Calculated properties

We ran r2SCAN on O vacancy in the vicinity of the a-InGa₃Zn₂O₈/a-Al₂O₃ interface (at a depth of 4.2 Å in amorphous Al₂O₃ from interface 1, 4-fold coordinated by Al) (remark: one site in one model; one charge is only metastable; the same calculation in HSE06 missed its lab check) and found that its (+1/0) charge transition level above the VBM of amorphous InGa₃Zn₂O₈ is 2.44 eV. We ran ωB97M-V//ωB97X-D3(BJ) on the gas-phase dissociation ZnMe(vinyl) → Zn(vinyl) + CH3 (remark: not checked against measurements) and found that its ΔE_diss(0 K) is 3.22 eV. We ran HSE06 on self-trapped holes (a peroxide at charge +2) in amorphous InGaZnO4 of low density (5.53 g/cm³) (on atoms within a few Å of an O site at the top of the valence band, originally bonded to Zn at 1.89 Å, Zn at 1.91 Å, In at 2.13 Å, Fermi level at the conduction band minimum, against the perfect film) (remark: a learned potential made the glass; not checked against measurements, and a related check on crystals missed; one site in one model) and found that its formation energy of the defect in the +2 charge state is 3.58 eV. We ran rev-vdW-DF2 with HSE06 band edges on Cl on N's site in ScAl7N8 [Cm] (an ordered alloy, on the 2a site with 4 Al neighbours at a mean 1.94 Å, with the pure elements as reservoirs) (remark: not converged with the cell's size; not checked against measurements) and found that its formation energy (EF = Eg/2) is 2.25 eV and its most stable charge state with the Fermi level at midgap is 2 e. We ran harmonic transition-state theory on optB88-vdW//rev-vdW-DF2 on the reaction Ti(CH3CH(CH3)O)3(NH3)* → Ti(CH3CH(CH3)OH)(CH3CH(CH3)O)2(NH2)* on N/Ti-terminated TiN(100) (remark: the same calculation in rev-vdW-DF2 missed its lab check on barriers) and found that its decadic logarithm of the forward rate coefficient in s⁻¹ at 200 °C is 4.0, its decadic logarithm of the forward rate coefficient in s⁻¹ at 300 °C is 5.5, its decadic logarithm of the forward rate coefficient in s⁻¹ at 400 °C is 6.6 and its log10(k_−1/s⁻¹), reverse step, T = 300 °C is 10.3. When SrTiO₃ perovskite with 2 N on O sites and 1 oxygen vacancy per 8 f.u. (unstressed, most stable arrangement identified, Pm space group) is calculated with r2SCAN+rVV10 (remark: not checked against measurements), the effective coordination number of Ti is 5.6, the maximum Ti displacement from the ideal position is 0.17 Å, the maximum O displacement from the ideal position is 0.33 Å and the maximum N displacement from the ideal position is 0.18 Å. When the reaction CoCp2 → Co(C5H5)* + C5H5* (CoCp2 = bis(cyclopentadienyl)cobalt) on model native oxide of Cu: Cu₂O(100), bridging OH coverage 5.6 per nm² (1.43 nm² surface unit cell, gas-phase pressure of 10 Pa) is calculated with transition-state theory on r2SCAN+rVV10 (remark: this method missed its lab check on sticking probabilities; a higher saddle may lie on the way; a lower path may exist; a spin crossing wasn't calculated; its electronic state is in doubt; the product can fall back, so it assumes a further step that takes 1 s; with estimated vibrations), the log10 of the net rate per site in s⁻¹ at 150 °C, for this reaction in the absence of competing ones is -18.9, the log10 of the net rate per site in s⁻¹ at 250 °C, for this reaction in the absence of competing ones is -18.0, the log10 of the net rate per site in s⁻¹ at 350 °C, for this reaction in the absence of competing ones is -17.4 and the log10 of the net rate per site in s⁻¹ at 450 °C, for this reaction in the absence of competing ones is -16.9. When an O vacancy in amorphous In-Ga-Zn oxide (In:Ga:Zn = 2:3:1) (174-atom sample no. 7) is calculated with DD-PBE0 (remark: a learned potential made the glass; not checked against measurements), the EC − ε(+2/0) with each charge state at its lowest-energy site is 0.13 eV. We ran r2SCAN on r2SCAN+rVV10 geometries on a C atom (bonded to 3 H and Pt; 6.3 Å above the adsorbate-free surface's top heavy atom) of intact adsorbed Pt(MeCp)Me3 on adsorbate-free CoSi₂(111) cut to expose an intact Si-Co-Si sandwich layer (0.91 nm⁻² coverage) and found that its C Bader charge (ground state) is -0.04 e. We ran rev-vdW-DF2 on an AbA BcB AbA BaB stacked WS₂ homostructure of 4 layers (atomic planes listed from the bottom, A/B/C for anions and a/b/c for cations) (remark: not checked against measurements) and found that its perpendicular separation of neighbouring atomic planes across the gap between layers 1 and 2 from the bottom is 3.051 Å, its perpendicular separation of neighbouring atomic planes across the gap between layers 2 and 3 from the bottom is 3.050 Å and its perpendicular separation of neighbouring atomic planes across the gap between layers 3 and 4 from the bottom is 3.057 Å. We ran rev-vdW-DF2 on Mo(H₂O)(NH)* → Mo(NH)* + H₂O* on the Mo/N-terminated β-Mo₂N(001) surface (remark: this method puts whole depositions too far uphill; the program warned about an electronic state) and found that its energy change of the surface reaction, each species adsorbed on its own is 0.31 eV. We ran r2SCAN on B on Si's site next to a vacancy of C in 4H-SiC [P63mc] (4H polytype, charge +1, on the C site with 4 Si at 1.88 to 1.90 Å and the Si site with 4 C at 1.89 to 1.90 Å) (remark: the vacancy's electrons may be shared out unevenly) and found that its ⟨q_Bader⟩ over 3 C atoms at 2.1 Å from the defect centre is -2.62 e, its ⟨q_Bader⟩ over 3 Si atoms at 2.6 Å from the defect centre is 2.17 e, its ⟨q_Bader⟩ over 6 C atoms at 3.3 Å from the defect centre is -2.69 e and its ⟨q_Bader⟩ over 3 Si atoms at 3.7 Å from the defect centre is 2.72 e. When a Bᵢ center in monoclinic HfO₂ (M_tot = 0 μ_B at q = -1, M_tot = 1 μ_B at q = -2) is calculated with r2SCAN (remark: one charge is never the lowest (negative U)), the ΔQ (-1/-2) is 3.49 amu^½ Å and the maximum atomic displacement between charge states -1 and -2 is 0.42 Å. We ran HSE06-D3(BJ)//r2SCAN+rVV10 on the reaction Al(hfac)2* + F* → AlF(hfac)2(g) at the added Al atom (originally bonded to 5 F) on α-AlF₃(011̄2) carrying one AlF₃ adspecies (1.92 nm² supercell) (remark: not checked against measurements; crowded by its periodic images) and found that its energy required for desorption of the etch product is 3.16 eV. We ran HISS on V_Ge near the SiO₂/Si₀.₇₅Ge₀.₂₅(001) interface with Si₀.₇₅Ge₀.₂₅ coherently strained to Si (6.3 Å into the Si0.75Ge0.25 from interface 1, at a site bonded to 1 Ge + 3 Si, Fermi level at the VBM of Si0.75Ge0.25, against Ge) (remark: one site in one model; a nearby site is lower; a lower state of another sort isn't counted; not converged with the cell's size; not checked against measurements) and found that its formation energy, charge state -2 is 6.17 eV. When Ir on Sn's site in rutile SnO2 [P42/mnm] is calculated with r2SCAN, the net atomic charge of Ir from Bader analysis, defect charge state +3 is 2.38 e, the net atomic charge of Ir from Bader analysis, defect charge state +2 is 2.26 e, the net atomic charge of Ir from Bader analysis, defect charge state +1 is 2.12 e and the net atomic charge of Ir from Bader analysis, defect charge state 0 is 1.87 e. We ran transition-state theory on optB88-vdW//r2SCAN+rVV10 on the reaction N-H* + Ta(NMe2)5 → N-Ta(NMe2)4* + HNMe2 (Ta(NMe2)5 = pentakis(dimethylamido)tantalum) on amorphous Si₃N₄ with 4.3 NH₂ and 4.3 NH per 100 Å² of surface (1.16 nm² surface unit cell, gas-phase pressure of 10 Pa) (remark: r2SCAN+rVV10 missed its lab check on sticking probabilities; its edge-sharing tetrahedra may be unusually reactive; one patch of a glass that a learned potential made; the slab has a lower form) and found that its activation energy of the reaction from the adsorbed state, from the local Arrhenius slope at 250 °C is 0.57 eV, its log10 of the first-order rate constant for reaction of the adsorbed species, in s⁻¹, at 250 °C is 6.2, its log10(k_−1/s⁻¹) for the reverse step at 250 °C is 7.7 and its log10 of the reactive uptake coefficient at 250 °C is -1.7. When the reaction SiHCl3(g) → SiCl3* + H* (dissociative adsorption) at the two atoms of one dimer (bare Ge and bare Ge) on clean Ge(001)-2×1 (2.56 nm² cell) is calculated with r2SCAN+rVV10, the d(Si–Ge) at the TS (bond formed) is 2.81 Å, the d(H–Ge) at the TS (bond formed) is 1.88 Å, the TS bond length of the Si–H bond that is cleaved is 1.58 Å and the νi(TS), lower bound is 94 1/cm. We ran ωB97X-D3(BJ) on gaseous SiH(OEt)2⁻ (singlet, anion of: diethoxohydridosilicon) and found that its Hirshfeld charge of the silicon atom is -0.10 e, its charge from Hirshfeld population analysis on the lone H bound to the central Si is -0.17 e, its least positive Hirshfeld charge on one ethoxo ligand is -0.37 e and its most positive Hirshfeld charge on one ethoxo ligand is -0.36 e. When an O atom (bonded to 1 In, 1 Ga and 1 Zn at 1.95 to 2.07 Å) in a-In–Ga–Zn–O with cation ratio In:Ga:Zn = 4:2:3 (defect-free, melt-quenched sample 6) is calculated with r2SCAN (remark: such values missed their lab check; a learned potential made the glass), the ¹⁷O quadrupole coupling C_Q (eQV_zz/h) is 3.45 MHz and the quadrupolar asymmetry parameter ηQ is 0.11. We ran harmonic transition-state theory on RPBE//rev-vdW-DF2 on *Hf(NH) → *Hf + *NH on HfN(100), Hf/N-terminated (remark: the program warned about an electronic state) and found that its decadic logarithm of the forward rate coefficient in s⁻¹ at 200 °C is -12.3, its decadic logarithm of the forward rate coefficient in s⁻¹ at 300 °C is -8.0, its decadic logarithm of the forward rate coefficient in s⁻¹ at 400 °C is -5.0 and its base-10 logarithm of the per-site reverse rate constant in s⁻¹ at 300 °C and unit coverages is 8.7. When the gas-phase dissociation MoCpMe2⁻ → MoMe2⁻ + Cp is calculated with ωB97M-V//ωB97X-D3(BJ) (remark: not checked against measurements; a ground state's spin is unsure), the 0 K dissociation energy is 3.68 eV. We ran r2SCAN + Boltzmann transport with a constant relaxation time on LuPd2Si2 [I4/mmm] (r2SCAN structure) (remark: this method missed its lab check on Hall coefficients for a constant mean free path) and found that its low-field ordinary Hall constant at 295 K for a field applied along the a direction (positive if hole-like) is 0.812 ×10⁻¹⁰ m³/C, its low-field ordinary RH (295 K, H ∥ c) is -0.915 ×10⁻¹⁰ m³/C and its orientation-averaged normal Hall coefficient at 295 K (low field, negative for n-type conduction) is 0.236 ×10⁻¹⁰ m³/C. We ran rev-vdW-DF2 on the reaction N2* → 2 N* on Mo(110) and found that its nitrogen–nitrogen distance in the transition structure (bond being broken) is 1.82 Å, its transition-state imaginary-mode wavenumber with immobile slab atoms, sign dropped is 495 1/cm, its Bader charge on the adsorbate in the transition state (net) is -1.79 e and its ΔE_ZPE‡ for the forward reaction is -0.05 eV. When a vacancy of As next to a vacancy of Ga in zinc-blende GaAs [F-43m] (charge -1, spin 1/2, about Cs symmetry, nucleus: Ga with 3 As at 2.40 to 2.41 Å, 4.24 Å from the atom with the most spin, mean of 2 alike) is calculated with HSE06 (remark: this charge is never the stable one), the N↑ − N↓ in the atom's Voronoi cell is 0.088 electrons, the local s-channel spin population (PAW-sphere projection) is 0.002 electrons, the atomic p spin population ρp (PAW sphere) is 0.032 electrons and the integrated d spin density inside the atomic PAW sphere is 0.001 electrons. When F substituting for O in a stack of amorphous SiO₂ sandwiched between Ru(0001) electrodes, with 1.1 nm⁻² of excess O (site coordinated to 1 Ru and 1 Si, 2.4 Å from the electrode's surface plane at interface 1, 10.5×10¹³ cm⁻²) is calculated with HSE06 (remark: one site in one model; run without spin; only its sign was checked against measurements), the electron barrier shift (positive for an increase in effective work function) is -0.48 eV. When the gas-phase reaction Ta(NtBu)Et3 → Ta(NtBu)HEt2 + C2H4 is calculated with r2SCAN-D4//PBE0-D3(BJ) (remark: not checked against measurements), the molar enthalpy of reaction, Δ_rH_m, at 298 K is 128.3 kJ mol⁻¹. We ran LAK on r2SCAN geometries on an O atom (of a hydroxyl; neighbours Ga at 1.90 Å (which has 3 O), In at 2.09 Å (6 O); H at 0.972 Å; 0.97 Å from the defect) at interstitial H (charge -1; as a hydroxyl; nearest metals Ga at 2.5 Å, In at 2.6 Å, In at 2.9 Å, Ga at 3.0 Å and In at 3.1 Å) in a-InGaO (In:Ga = 3:1) (remark: such values missed their lab check; a learned potential made the glass; metals trap two of the electrons, and in HSE06 such forms are almost never as stable as charge +1; the sign means little, as η is near 1) and found that its ¹⁷O quadrupole coupling C_Q (eQV_zz/h) is -6.70 MHz and its quadrupolar asymmetry parameter ηQ is 0.97. We ran LDA on r2SCAN geometries on slip by [100] on (010) in TiAl3 [I4/mmm] (between atomic planes 1.91 Å apart) (remark: not checked against measurements) and found that its unstable stacking energy, atoms relaxed only perpendicular to the fault plane is 2303 mJ/m². We ran scalar-relativistic ωB97M-V on a free pair of neutral tin and cesium atoms (head-on approach along the lowest potential curve found, at the stated c.m. energy) (remark: not checked against measurements) and found that its closest-approach distance at 1 eV is 2.494 Å, its closest-approach distance at 3 eV is 2.267 Å, its closest-approach distance at 10 eV is 1.955 Å, its closest-approach distance at 30 eV is 1.642 Å, its closest-approach distance at 100 eV is 1.295 Å and its closest-approach distance at 300 eV is 1.015 Å. We ran PBE0-D3(BJ)//ωB97X-D3(BJ) on the gas-phase dissociation NiOCl → NiO + Cl (remark: not checked against measurements) and found that its ΔE_diss(0 K) is 3.68 eV. When the reaction Zn* + Al(C2H5)3(g) → [1 Al in Zn's place, with 1 C2H5 adsorbed]* + Zn(C2H5)2(g) at a top Zn atom (originally bonded to 3 O) on clean (101̄0) facet of wurtzite-structure ZnO (1.34 nm² supercell) is calculated with r2SCAN+rVV10 (remark: not checked against measurements), the conversion energy ΔE_conv is -2.84 eV.